Relaxed structures from a DFT study of Ga on As's site near the interface of pseudomorphic In0.5Ga0.5As on InP(001)

They can include metastable forms and reference structures, such as a clean host or a free molecule. Learned potentials proposed many of the starting structures, and made any amorphous part.

A periodic cell (As55Ga25In72P40), relaxed in r2SCAN:
192
Lattice="11.8138 0 0 0 11.8138 0 0 0 35.5036" pbc="T T T"
As 4.38 1.559 0.766
As 10.288 1.557 0.77
As 1.538 4.325 0.767
As 7.446 4.325 0.767
As 4.381 7.466 0.768
As 10.286 7.464 0.765
As 1.54 10.232 0.767
As 7.445 10.232 0.767
Ga 2.958 2.937 2.24
Ga 8.864 2.936 2.242
In 0.002 5.89 2.205
In 5.912 5.891 2.207
Ga 2.958 8.844 2.242
Ga 8.864 8.841 2.239
In 0.006 11.795 2.208
In 5.91 11.798 2.205
As 1.613 1.438 3.687
As 7.518 1.435 3.687
As 4.314 4.424 3.686
As 10.22 4.425 3.687
As 1.61 7.343 3.684
As 7.519 7.342 3.689
As 4.313 10.334 3.687
As 10.221 10.324 3.685
In 0.006 2.926 5.138
In 5.913 2.926 5.139
In 0.003 8.824 5.142
In 5.915 8.836 5.137
Ga 2.959 5.879 5.161
Ga 8.869 5.878 5.169
Ga 2.962 11.79 5.167
Ga 8.871 11.782 5.159
As 4.333 1.446 6.623
As 10.238 1.437 6.61
As 1.6 4.397 6.615
As 7.509 4.391 6.62
As 10.242 7.337 6.629
As 4.326 7.353 6.608
As 1.591 10.308 6.609
As 7.516 10.3 6.613
Ga 2.961 2.921 8.076
Ga 8.875 2.902 8.072
In 0.009 5.846 8.112
In 5.914 5.874 8.082
Ga 2.955 8.827 8.058
Ga 8.878 8.821 8.078
In 0.006 11.776 8.097
In 5.936 11.78 8.089
As 4.322 4.388 9.543
As 7.521 7.341 9.538
As 1.601 7.361 9.539
As 4.324 10.293 9.516
As 1.604 1.449 9.55
As 7.528 1.443 9.563
As 10.241 4.327 9.565
As 10.226 10.294 9.557
In 5.921 2.918 11.019
Ga 8.876 5.833 10.979
Ga 2.955 5.873 10.988
In 0.009 8.822 11.031
In 5.912 8.822 10.988
Ga 2.991 11.789 10.978
Ga 8.87 11.761 11.039
In 11.81 2.843 11.091
As 4.35 7.315 12.449
As 10.208 7.306 12.432
As 1.647 10.318 12.438
As 4.33 1.437 12.477
As 1.589 4.413 12.469
As 7.521 4.386 12.48
As 7.474 10.302 12.466
As 10.259 1.313 12.604
Ga 2.967 2.946 13.906
Ga 8.869 2.894 13.944
In 11.793 5.875 13.944
Ga 3.018 8.846 13.862
Ga 8.877 8.795 13.893
In 5.913 5.853 13.964
In 5.933 11.803 13.977
In 0.135 11.61 14.139
As 1.624 7.409 15.328
As 1.631 1.53 15.41
As 4.287 4.403 15.407
As 10.206 4.389 15.409
As 7.467 7.391 15.373
As 4.311 10.309 15.405
Ga 9.986 10.341 15.36
As 7.493 1.507 15.454
Ga 3.009 0.065 16.834
Ga 2.944 5.921 16.847
Ga 8.855 5.944 16.797
In 11.799 2.937 16.909
In 5.917 3.005 16.925
In 5.92 8.872 16.901
In 0.194 8.965 16.85
Ga 8.845 11.781 16.926
As 10.276 7.445 18.191
As 1.502 4.564 18.313
As 7.462 4.591 18.334
As 4.348 7.317 18.322
As 4.374 1.444 18.355
As 10.23 1.426 18.368
As 1.586 10.544 18.356
As 7.362 10.477 18.395
In 2.925 3.01 19.893
In 8.853 3.019 19.915
In 5.895 5.948 19.936
In 11.792 6.013 19.873
In 2.959 8.893 19.902
In 8.842 8.912 19.874
In 5.863 0.051 19.994
In 11.784 0.062 19.955
P 1.456 1.55 21.401
P 7.369 1.552 21.408
P 4.425 4.449 21.39
P 10.34 4.509 21.369
P 7.372 7.448 21.384
P 1.451 7.453 21.381
P 10.332 10.347 21.392
P 4.401 10.357 21.429
In 2.939 5.947 22.846
In 2.92 0.046 22.877
In 8.852 0.04 22.853
In 5.892 2.996 22.903
In 11.798 3.027 22.875
In 8.845 5.958 22.86
In 5.903 8.899 22.894
In 11.799 8.899 22.897
P 10.326 1.522 24.333
P 1.474 4.481 24.349
P 7.38 4.479 24.35
P 4.415 7.411 24.342
P 7.384 10.382 24.349
P 4.413 1.507 24.355
P 10.322 7.415 24.356
P 1.461 10.378 24.361
In 5.897 0.031 25.828
In 11.794 0.044 25.826
In 2.94 2.989 25.83
In 8.85 2.986 25.825
In 5.894 5.941 25.828
In 11.803 5.941 25.831
In 2.944 8.891 25.827
In 8.85 8.896 25.833
P 1.467 1.505 27.302
P 7.377 1.503 27.3
P 4.425 4.458 27.303
P 10.332 4.455 27.302
P 1.471 7.41 27.303
P 7.375 7.41 27.302
P 4.426 10.362 27.301
P 10.331 10.37 27.303
In 2.945 0.021 28.78
In 8.85 0.024 28.784
In 5.899 2.975 28.779
In 11.805 2.976 28.782
In 2.945 5.929 28.784
In 8.852 5.928 28.78
In 5.899 8.882 28.782
In 11.806 8.886 28.778
P 4.422 1.499 30.253
P 10.329 1.5 30.256
P 1.48 4.437 30.256
P 7.387 4.436 30.254
P 4.422 7.406 30.256
P 10.329 7.407 30.252
P 1.48 10.344 30.255
P 7.386 10.344 30.256
In 5.901 0.01 31.714
In 11.809 0.01 31.713
In 5.902 5.916 31.713
In 11.808 5.918 31.713
In 2.949 2.963 31.754
In 8.855 2.963 31.755
In 2.949 8.87 31.754
In 8.856 8.87 31.754
P 1.472 1.456 33.209
P 7.378 1.456 33.21
P 4.437 4.456 33.21
P 10.344 4.456 33.21
P 1.472 7.363 33.209
P 7.379 7.362 33.209
P 4.437 10.363 33.21
P 10.344 10.363 33.21
In 5.906 2.952 34.664
In 11.812 2.95 34.664
In 2.952 5.905 34.717
In 8.858 5.903 34.716
In 5.905 8.858 34.663
In 11.813 8.858 34.664
In 2.952 11.811 34.717
In 8.859 11.811 34.718

A periodic cell (As55Ga25In72P40, charge +1, net moment 1 μB), relaxed in r2SCAN:
192
Lattice="11.8138 0 0 0 11.8138 0 0 0 35.5036" pbc="T T T"
As 4.375 1.561 0.766
As 10.283 1.559 0.77
As 1.534 4.327 0.767
As 7.441 4.327 0.767
As 4.376 7.468 0.768
As 10.281 7.467 0.766
As 1.534 10.233 0.767
As 7.44 10.232 0.767
Ga 2.952 2.938 2.237
Ga 8.858 2.938 2.238
In 5.905 5.891 2.202
In 11.81 5.891 2.199
Ga 2.952 8.846 2.238
Ga 8.857 8.843 2.236
In 5.904 11.799 2.199
In 11.812 11.796 2.205
As 1.604 1.44 3.685
As 7.509 1.438 3.685
As 4.305 4.428 3.686
As 10.211 4.429 3.685
As 1.601 7.345 3.683
As 7.51 7.344 3.688
As 4.304 10.338 3.685
As 10.21 10.328 3.686
In 5.904 2.928 5.131
In 11.811 2.929 5.129
In 5.904 8.838 5.128
In 11.808 8.827 5.133
Ga 2.949 5.884 5.156
Ga 8.859 5.88 5.162
Ga 2.951 11.792 5.16
Ga 8.858 11.786 5.155
As 10.227 1.443 6.606
As 4.319 1.452 6.62
As 1.588 4.4 6.613
As 7.498 4.393 6.617
As 10.228 7.344 6.625
As 4.314 7.361 6.609
As 1.581 10.31 6.607
As 7.497 10.304 6.614
Ga 2.951 2.929 8.068
Ga 8.862 2.905 8.063
In 5.902 5.877 8.07
In 11.811 5.856 8.098
Ga 2.941 8.834 8.055
Ga 8.86 8.825 8.067
In 5.911 11.783 8.085
In 11.809 11.781 8.083
As 1.592 1.45 9.545
As 4.31 4.397 9.54
As 7.503 7.346 9.532
As 1.588 7.365 9.539
As 4.299 10.301 9.529
As 10.214 10.299 9.545
As 7.512 1.444 9.556
As 10.223 4.342 9.555
In 5.908 2.923 11.005
Ga 8.858 5.843 10.969
Ga 2.946 5.883 10.983
In 5.897 8.823 10.981
In 11.799 8.824 11.017
Ga 2.963 11.798 10.989
Ga 8.851 11.755 11.018
In -0.001 2.873 11.06
As 10.199 7.308 12.431
As 4.322 1.443 12.476
As 1.585 4.42 12.468
As 7.501 4.399 12.469
As 4.327 7.331 12.453
As 1.604 10.313 12.459
As 7.469 10.297 12.462
As 10.23 1.35 12.56
Ga 8.864 2.924 13.923
Ga 2.972 2.96 13.9
In 11.789 5.88 13.94
Ga 8.859 8.782 13.896
Ga 2.994 8.851 13.879
In 5.902 5.866 13.95
In 5.919 11.791 13.961
In 0.12 11.744 14.086
As 1.609 7.406 15.342
Ga 10.014 10.333 15.332
As 1.646 1.55 15.428
As 7.504 1.498 15.419
As 4.298 4.404 15.404
As 10.208 4.39 15.404
As 7.464 7.379 15.377
As 4.308 10.306 15.403
Ga 3.004 0.044 16.835
Ga 8.852 5.928 16.798
Ga 8.882 0.065 16.939
In 0.002 2.97 16.913
In 5.92 2.99 16.93
Ga 2.958 5.922 16.862
In 0.166 8.91 16.913
In 5.924 8.872 16.892
As 10.265 7.397 18.228
As 4.383 1.421 18.345
As 1.528 4.564 18.328
As 7.463 4.574 18.331
As 4.365 7.32 18.324
As 7.423 10.472 18.342
As 10.273 1.452 18.386
As 1.579 10.525 18.353
In 2.947 2.994 19.905
In 8.855 3.026 19.938
In 5.903 5.941 19.946
In -0.001 5.992 19.905
In 2.971 8.887 19.913
In 8.852 8.906 19.892
In 5.901 0.045 19.977
In 11.803 0.048 19.975
P 1.474 1.541 21.405
P 7.384 1.54 21.406
P 4.438 4.441 21.393
P 10.354 4.497 21.385
P 1.467 7.449 21.389
P 7.38 7.44 21.385
P 10.342 10.34 21.397
P 4.434 10.352 21.41
In 2.948 0.037 22.878
In 8.864 0.032 22.869
In 0 3.012 22.893
In 5.903 2.988 22.912
In 2.952 5.938 22.86
In 8.857 5.955 22.873
In 5.913 8.891 22.904
In 11.811 8.894 22.91
P 10.337 1.513 24.339
P 7.392 4.471 24.35
P 4.426 7.405 24.345
P 4.426 1.5 24.357
P 1.486 4.474 24.353
P 10.333 7.411 24.36
P 1.481 10.374 24.356
P 7.393 10.375 24.352
In 5.907 0.024 25.838
In 11.811 0.035 25.832
In 2.951 2.982 25.838
In 8.86 2.981 25.834
In 5.904 5.934 25.835
In 11.812 5.935 25.84
In 2.954 8.885 25.835
In 8.859 8.891 25.842
P 1.476 1.5 27.305
P 7.386 1.499 27.302
P 4.433 4.453 27.305
P 10.34 4.451 27.304
P 1.478 7.406 27.305
P 7.383 7.405 27.304
P 4.434 10.358 27.304
P 10.341 10.366 27.303
In 2.952 0.017 28.786
In 8.858 0.019 28.788
In 5.906 2.97 28.785
In 11.811 2.971 28.787
In 2.952 5.924 28.788
In 8.858 5.923 28.786
In 5.905 8.877 28.787
In 11.813 8.88 28.784
P 4.426 1.497 30.255
P 10.333 1.498 30.258
P 1.484 4.434 30.257
P 7.391 4.434 30.256
P 4.426 7.404 30.257
P 10.333 7.405 30.254
P 1.484 10.342 30.256
P 7.391 10.341 30.256
In 5.905 0.007 31.715
In 11.812 0.007 31.715
In 5.905 5.913 31.715
In 11.811 5.914 31.715
In 2.952 2.96 31.756
In 8.858 2.961 31.757
In 2.951 8.867 31.757
In 8.859 8.867 31.756
P 1.472 1.455 33.21
P 7.379 1.455 33.211
P 4.437 4.456 33.211
P 10.345 4.456 33.211
P 1.471 7.362 33.211
P 7.379 7.362 33.209
P 4.437 10.363 33.211
P 10.344 10.363 33.211
In 11.811 2.949 34.663
In 5.904 2.95 34.662
In 2.95 5.903 34.716
In 8.857 5.903 34.715
In 5.904 8.856 34.662
In 11.811 8.857 34.663
In 2.95 11.81 34.716
In 8.858 11.809 34.717

A periodic cell (As55Ga25In72P40, charge +3, net moment 1 μB), relaxed in r2SCAN:
192
Lattice="11.8138 0 0 0 11.8138 0 0 0 35.5036" pbc="T T T"
As 4.372 1.563 0.764
As 10.28 1.56 0.767
As 1.535 4.323 0.763
As 7.441 4.324 0.764
As 4.373 7.468 0.765
As 10.278 7.468 0.763
As 1.534 10.231 0.764
As 7.441 10.23 0.763
Ga 2.95 2.937 2.242
Ga 8.856 2.936 2.243
In 5.903 5.888 2.2
In 11.809 5.888 2.195
Ga 2.95 8.845 2.241
Ga 8.856 8.841 2.242
In 5.903 11.796 2.196
In 11.81 11.793 2.202
As 1.596 1.441 3.684
As 7.5 1.438 3.684
As 4.298 4.435 3.688
As 10.204 4.436 3.683
As 1.594 7.345 3.68
As 7.502 7.344 3.687
As 4.297 10.345 3.683
As 10.201 10.336 3.688
In 5.897 2.929 5.135
In 11.803 2.932 5.13
In 5.896 8.841 5.13
In 11.803 8.828 5.133
Ga 2.941 5.887 5.166
Ga 8.851 5.881 5.171
Ga 2.944 11.794 5.168
Ga 8.848 11.79 5.166
As 4.305 1.461 6.623
As 10.214 1.455 6.607
As 1.575 4.405 6.615
As 7.487 4.397 6.62
As 4.3 7.373 6.612
As 10.215 7.353 6.624
As 1.568 10.315 6.606
As 7.479 10.311 6.617
Ga 2.938 2.936 8.078
Ga 8.85 2.91 8.074
In 5.89 5.883 8.071
In 11.798 5.863 8.103
Ga 2.925 8.841 8.067
Ga 8.847 8.832 8.071
In 5.893 11.789 8.095
In 11.797 11.787 8.083
As 1.575 1.454 9.547
As 4.295 4.409 9.541
As 1.57 7.374 9.544
As 7.489 7.356 9.53
As 4.272 10.313 9.543
As 10.201 10.308 9.541
As 7.5 1.445 9.56
As 10.209 4.354 9.563
In 5.895 2.93 11
Ga 2.932 5.893 10.987
Ga 8.842 5.859 10.976
In 5.879 8.827 10.98
In 11.777 8.834 11.021
Ga 2.934 11.81 11.01
Ga 8.837 11.753 11.019
In 11.806 2.886 11.061
As 10.187 7.322 12.444
As 4.309 1.454 12.476
As 1.574 4.428 12.469
As 7.486 4.41 12.46
As 4.308 7.344 12.453
As 1.566 10.314 12.486
As 7.456 10.297 12.462
As 10.215 1.355 12.559
Ga 8.859 2.947 13.911
Ga 2.968 2.974 13.898
In 5.882 5.868 13.938
In 11.781 5.889 13.944
Ga 8.809 8.768 13.911
Ga 2.978 8.854 13.891
In 5.899 11.788 13.952
In 0.116 11.809 14.103
As 1.612 7.396 15.349
Ga 10.001 10.316 15.334
As 7.496 1.507 15.39
As 1.659 1.568 15.444
As 4.299 4.404 15.402
As 10.206 4.394 15.401
As 7.442 7.361 15.384
As 4.301 10.307 15.401
Ga 3.005 0.038 16.84
Ga 8.851 5.924 16.801
Ga 8.86 0.158 16.948
In 0.01 2.997 16.916
In 5.915 2.994 16.938
Ga 2.968 5.922 16.873
In 0.171 8.896 16.925
In 5.914 8.872 16.887
As 10.265 7.388 18.229
As 4.395 1.409 18.339
As 1.546 4.564 18.336
As 7.468 4.566 18.328
As 4.376 7.318 18.328
As 7.461 10.468 18.293
As 10.298 1.464 18.386
As 1.581 10.52 18.35
In 2.961 2.987 19.914
In 0.011 5.99 19.913
In 2.978 8.884 19.918
In 8.863 8.908 19.895
In -0.001 0.039 19.986
In 5.922 0.047 19.971
In 8.858 3.034 19.951
In 5.91 5.937 19.954
P 1.487 1.532 21.403
P 7.4 1.53 21.4
P 4.451 4.433 21.392
P 10.369 4.492 21.384
P 1.478 7.446 21.389
P 7.393 7.437 21.378
P 4.46 10.345 21.394
P 10.35 10.335 21.397
In 2.967 0.031 22.874
In 8.876 0.024 22.878
In 0.014 3.005 22.897
In 5.913 2.981 22.916
In 2.962 5.933 22.864
In 8.868 5.953 22.874
In 0.008 8.888 22.914
In 5.925 8.883 22.906
P 10.35 1.506 24.338
P 7.406 4.464 24.344
P 4.439 7.399 24.341
P 1.498 10.368 24.348
P 4.44 1.491 24.354
P 1.498 4.467 24.35
P 10.345 7.405 24.358
P 7.403 10.367 24.351
In 0.012 0.028 25.829
In 5.918 0.016 25.84
In 2.962 2.975 25.838
In 8.871 2.975 25.834
In 0.009 5.928 25.84
In 5.915 5.926 25.834
In 2.965 8.878 25.834
In 8.869 8.883 25.843
P 1.487 1.493 27.301
P 7.396 1.493 27.299
P 4.444 4.447 27.3
P 10.35 4.446 27.302
P 1.489 7.4 27.301
P 7.392 7.398 27.3
P 4.443 10.351 27.302
P 10.353 10.36 27.298
In 2.961 0.01 28.783
In 8.869 0.013 28.784
In 0.007 2.964 28.783
In 5.915 2.963 28.781
In 2.961 5.918 28.784
In 8.867 5.917 28.784
In 0.008 8.874 28.78
In 5.913 8.869 28.784
P 4.434 1.491 30.252
P 10.341 1.492 30.254
P 1.492 4.429 30.253
P 7.398 4.428 30.253
P 4.433 7.398 30.255
P 10.341 7.4 30.25
P 1.492 10.336 30.253
P 7.399 10.336 30.251
In 0.004 0 31.71
In 5.911 0 31.709
In 0.004 5.908 31.709
In 5.911 5.907 31.71
In 2.958 2.954 31.751
In 8.865 2.955 31.752
In 2.957 8.862 31.752
In 8.865 8.862 31.75
P 1.476 1.451 33.206
P 7.382 1.45 33.207
P 4.441 4.452 33.208
P 10.349 4.452 33.208
P 1.475 7.358 33.207
P 7.383 7.358 33.206
P 4.442 10.359 33.208
P 10.348 10.359 33.207
In 0 2.943 34.658
In 5.908 2.945 34.657
In 2.954 5.899 34.711
In 8.86 5.898 34.71
In 0 8.852 34.657
In 5.907 8.851 34.657
In 2.953 11.806 34.711
In 8.861 11.805 34.711

A periodic cell (As55Ga25In72P40, charge +4), relaxed in r2SCAN:
192
Lattice="11.8138 0 0 0 11.8138 0 0 0 35.5036" pbc="T T T"
As 4.368 1.57 0.766
As 10.276 1.565 0.77
As 1.533 4.334 0.769
As 7.439 4.334 0.769
As 4.369 7.474 0.768
As 10.274 7.475 0.766
As 1.531 10.24 0.769
As 7.439 10.239 0.769
Ga 2.943 2.945 2.244
Ga 8.849 2.944 2.244
In 5.894 5.899 2.204
In 11.8 5.899 2.2
Ga 8.846 8.847 2.245
Ga 2.942 8.852 2.244
In 5.894 11.807 2.199
In 11.802 11.804 2.207
As 1.601 1.44 3.688
As 7.505 1.439 3.687
As 4.301 4.433 3.689
As 10.208 4.433 3.684
As 1.599 7.344 3.685
As 7.507 7.343 3.691
As 4.301 10.342 3.684
As 10.206 10.333 3.69
In 5.894 2.931 5.137
In 11.801 2.933 5.132
In 5.894 8.842 5.132
In 11.799 8.828 5.137
Ga 2.941 5.886 5.169
Ga 8.851 5.881 5.171
Ga 2.945 11.794 5.169
Ga 8.847 11.792 5.167
As 10.223 1.449 6.608
As 4.315 1.451 6.622
As 1.585 4.397 6.615
As 7.497 4.389 6.619
As 10.224 7.342 6.625
As 4.31 7.364 6.612
As 1.58 10.306 6.606
As 7.489 10.303 6.616
Ga 2.943 2.927 8.075
Ga 8.854 2.906 8.075
In 5.893 5.874 8.071
In 11.802 5.853 8.103
Ga 2.932 8.831 8.065
Ga 8.853 8.826 8.068
In 5.897 11.782 8.094
In 11.801 11.779 8.08
As 1.585 1.443 9.542
As 4.304 4.396 9.54
As 7.501 7.345 9.528
As 1.58 7.362 9.541
As 4.284 10.302 9.542
As 10.21 10.296 9.538
As 7.511 1.435 9.557
As 10.219 4.344 9.567
In 5.9 2.918 10.999
Ga 2.936 5.88 10.983
Ga 8.847 5.851 10.977
In 5.882 8.809 10.976
In 11.784 8.823 11.016
Ga 8.848 11.745 11.014
Ga 2.942 11.799 11.003
In 0 2.873 11.059
As 10.194 7.32 12.449
As 4.312 1.443 12.472
As 1.579 4.418 12.466
As 7.497 4.398 12.459
As 4.313 7.331 12.451
As 1.575 10.304 12.479
As 7.461 10.291 12.456
As 10.223 1.341 12.559
Ga 8.87 2.936 13.909
Ga 2.97 2.963 13.894
In 5.884 5.851 13.934
In 11.788 5.879 13.944
Ga 2.982 8.843 13.888
Ga 8.792 8.756 13.9
In 5.896 11.777 13.949
In 0.127 11.796 14.096
As 1.616 7.388 15.347
Ga 9.997 10.312 15.335
As 7.495 1.502 15.383
As 1.66 1.558 15.444
As 4.299 4.394 15.4
As 10.21 4.387 15.399
As 7.444 7.352 15.381
As 4.301 10.298 15.399
Ga 3.007 0.03 16.84
Ga 8.856 5.917 16.799
In 0.013 2.99 16.914
In 5.913 2.989 16.939
Ga 2.968 5.914 16.873
In 0.174 8.892 16.92
In 5.91 8.861 16.885
Ga 8.831 0.166 16.961
As 10.267 7.387 18.224
As 4.396 1.404 18.338
As 1.546 4.558 18.335
As 7.47 4.561 18.325
As 4.376 7.309 18.328
As 1.582 10.514 18.35
As 7.458 10.457 18.293
As 10.3 1.453 18.379
In 2.961 2.984 19.916
In 8.859 3.03 19.949
In 0.012 5.989 19.911
In 2.979 8.879 19.919
In 8.867 8.904 19.897
In 0.001 0.033 19.988
In 5.919 0.046 19.974
In 5.912 5.933 19.955
P 1.486 1.531 21.402
P 7.402 1.528 21.398
P 4.452 4.432 21.392
P 10.37 4.49 21.38
P 1.478 7.445 21.388
P 7.394 7.435 21.377
P 4.459 10.342 21.394
P 10.35 10.335 21.398
In 2.967 0.031 22.874
In 8.878 0.026 22.88
In 0.014 3.006 22.896
In 5.914 2.982 22.915
In 2.962 5.934 22.864
In 8.869 5.953 22.872
In 0.009 8.889 22.915
In 5.927 8.884 22.906
P 10.349 1.511 24.338
P 1.496 4.471 24.35
P 7.405 4.467 24.343
P 4.438 7.402 24.34
P 1.497 10.371 24.348
P 4.439 1.494 24.353
P 10.344 7.408 24.357
P 7.402 10.371 24.351
In 0.011 0.033 25.828
In 5.917 0.022 25.84
In 2.961 2.979 25.836
In 8.871 2.98 25.834
In 0.008 5.933 25.84
In 5.914 5.931 25.832
In 2.965 8.883 25.834
In 8.868 8.887 25.841
P 1.485 1.501 27.301
P 7.393 1.502 27.3
P 4.441 4.454 27.3
P 10.347 4.453 27.302
P 1.486 7.408 27.301
P 7.389 7.406 27.301
P 4.44 10.358 27.302
P 10.35 10.367 27.297
In 2.957 0.018 28.782
In 8.865 0.02 28.782
In 0.003 2.973 28.783
In 5.911 2.973 28.782
In 2.957 5.926 28.783
In 8.864 5.925 28.783
In 0.004 8.883 28.78
In 5.91 8.878 28.783
P 4.429 1.502 30.253
P 10.336 1.502 30.255
P 1.487 4.44 30.255
P 7.394 4.44 30.255
P 4.428 7.408 30.255
P 10.336 7.41 30.251
P 1.487 10.348 30.255
P 7.394 10.347 30.253
In 5.905 0.012 31.71
In 11.811 0.013 31.711
In 5.905 5.919 31.711
In 11.811 5.92 31.71
In 2.952 2.965 31.751
In 8.858 2.965 31.752
In 2.951 8.872 31.751
In 8.859 8.872 31.75
P 1.47 1.463 33.211
P 7.378 1.462 33.212
P 4.437 4.462 33.209
P 10.344 4.462 33.21
P 1.47 7.37 33.211
P 7.378 7.37 33.211
P 4.436 10.369 33.21
P 10.344 10.369 33.209
In 2.946 0.002 34.711
In 8.854 0 34.711
In 5.899 2.958 34.66
In 11.806 2.957 34.662
In 2.946 5.909 34.71
In 8.852 5.908 34.71
In 5.898 8.864 34.661
In 11.805 8.865 34.661

A periodic cell (As55Ga25In72P40, charge +4), relaxed in r2SCAN:
192
Lattice="11.8138 0 0 0 11.8138 0 0 0 35.5036" pbc="T T T"
As 4.385 1.549 0.769
As 10.291 1.546 0.772
As 1.549 4.311 0.767
As 7.454 4.311 0.768
As 4.386 7.454 0.77
As 10.291 7.454 0.767
As 1.547 10.218 0.767
As 7.455 10.217 0.768
Ga 2.966 2.921 2.246
Ga 8.871 2.919 2.247
In 0.009 5.87 2.197
In 5.916 5.87 2.203
Ga 2.965 8.828 2.244
Ga 8.871 8.822 2.246
In 0.011 11.775 2.204
In 5.917 11.778 2.199
As 1.597 1.438 3.686
As 7.501 1.435 3.686
As 4.3 4.43 3.692
As 10.206 4.432 3.686
As 1.596 7.341 3.682
As 7.503 7.341 3.689
As 4.299 10.341 3.685
As 10.204 10.331 3.691
In 5.903 2.921 5.138
In 11.81 2.924 5.133
In 5.902 8.834 5.131
In 11.812 8.821 5.137
Ga 2.945 5.877 5.168
Ga 8.855 5.873 5.171
Ga 2.949 11.785 5.169
Ga 8.852 11.779 5.166
As 4.295 1.466 6.62
As 10.204 1.461 6.603
As 1.566 4.413 6.617
As 7.479 4.406 6.62
As 4.291 7.38 6.61
As 10.206 7.361 6.621
As 1.564 10.323 6.61
As 7.47 10.318 6.617
Ga 2.933 2.937 8.075
Ga 8.842 2.912 8.068
In 5.885 5.888 8.072
In 11.795 5.869 8.102
Ga 2.924 8.841 8.07
Ga 8.842 8.836 8.067
In 5.889 11.794 8.093
In 11.792 11.792 8.081
As 1.561 1.467 9.543
As 4.28 4.422 9.536
As 1.556 7.389 9.544
As 7.476 7.373 9.529
As 4.263 10.327 9.545
As 10.187 10.321 9.534
As 7.483 1.462 9.555
As 10.193 4.368 9.553
Ga 2.922 0.007 11.006
In 5.882 2.944 10.998
Ga 2.92 5.902 10.984
Ga 8.825 5.864 10.967
In 5.875 8.838 10.986
In 11.766 8.849 11.016
Ga 8.825 11.768 11.008
In 11.799 2.906 11.051
As 10.175 7.33 12.433
As 4.29 7.363 12.449
As 10.193 1.383 12.541
As 4.293 1.466 12.469
As 1.561 4.442 12.467
As 7.469 4.429 12.459
As 1.547 10.333 12.485
As 7.454 10.319 12.469
Ga 2.954 2.984 13.893
Ga 8.841 2.964 13.906
In 5.866 5.886 13.936
In 11.768 5.899 13.942
Ga 8.8 8.762 13.897
Ga 2.96 8.871 13.889
In 5.882 11.804 13.953
In 0.095 0.035 14.074
As 1.598 7.406 15.344
Ga 9.982 10.341 15.323
As 7.481 1.522 15.387
As 1.641 1.579 15.442
As 4.287 4.414 15.396
As 10.192 4.405 15.397
As 7.433 7.377 15.385
As 4.286 10.318 15.397
Ga 2.987 0.044 16.834
Ga 8.834 5.926 16.8
In 5.896 3.004 16.939
In 11.811 3.011 16.916
Ga 2.956 5.929 16.87
In 5.899 8.885 16.887
Ga 8.841 0.181 16.951
In 0.159 8.867 16.951
As 10.244 7.381 18.24
As 4.38 1.411 18.334
As 1.539 4.571 18.336
As 7.454 4.57 18.328
As 4.365 7.324 18.324
As 1.56 10.526 18.343
As 7.455 10.475 18.288
As 10.29 1.473 18.385
In 2.952 2.99 19.914
In 0.003 5.989 19.919
In 2.966 8.89 19.914
In 8.851 8.917 19.9
In 11.801 0.045 19.989
In 5.911 0.054 19.968
In 8.846 3.04 19.952
In 5.899 5.944 19.955
P 1.482 1.533 21.401
P 7.394 1.53 21.399
P 4.446 4.434 21.391
P 10.363 4.489 21.386
P 1.473 7.448 21.387
P 7.387 7.438 21.378
P 4.454 10.346 21.388
P 10.345 10.338 21.399
In 2.964 0.032 22.873
In 8.871 0.026 22.879
In 0.01 3.004 22.898
In 5.909 2.983 22.915
In 2.958 5.935 22.863
In 8.864 5.955 22.874
In 0.005 8.89 22.915
In 5.919 8.884 22.905
P 10.351 1.502 24.339
P 1.499 4.464 24.349
P 7.407 4.461 24.343
P 4.439 7.395 24.34
P 1.5 10.365 24.347
P 7.402 10.363 24.349
P 4.441 1.488 24.353
P 10.347 7.402 24.357
In 0.014 0.024 25.829
In 5.92 0.013 25.84
In 2.964 2.972 25.836
In 8.874 2.973 25.834
In 0.011 5.925 25.84
In 5.917 5.923 25.832
In 2.968 8.876 25.834
In 8.871 8.88 25.841
P 1.495 1.485 27.3
P 7.404 1.486 27.299
P 4.452 4.439 27.3
P 10.358 4.438 27.302
P 1.497 7.392 27.301
P 7.4 7.39 27.3
P 4.451 10.343 27.302
P 10.361 10.351 27.297
In 2.969 0.002 28.782
In 8.877 0.004 28.782
In 0.015 2.956 28.782
In 5.923 2.955 28.78
In 2.97 5.91 28.784
In 8.875 5.909 28.783
In 0.016 8.865 28.78
In 5.922 8.861 28.783
P 4.447 1.479 30.253
P 10.354 1.48 30.255
P 1.505 4.417 30.254
P 7.411 4.416 30.253
P 4.446 7.386 30.256
P 10.354 7.387 30.252
P 1.505 10.324 30.254
P 7.412 10.324 30.252
In 0.017 5.894 31.71
In 5.924 5.893 31.71
In 0.017 11.8 31.71
In 5.924 11.8 31.709
In 2.971 2.941 31.751
In 8.878 2.941 31.751
In 2.97 8.849 31.752
In 8.878 8.849 31.75
P 1.491 1.437 33.209
P 7.397 1.437 33.209
P 4.457 4.438 33.211
P 10.364 4.436 33.212
P 1.49 7.344 33.21
P 7.398 7.343 33.209
P 4.457 10.345 33.212
P 10.363 10.345 33.211
In 0.016 2.926 34.66
In 5.923 2.928 34.659
In 2.968 5.884 34.711
In 8.875 5.881 34.711
In 0.014 8.836 34.659
In 5.923 8.833 34.659
In 2.969 11.79 34.712
In 8.875 11.789 34.712
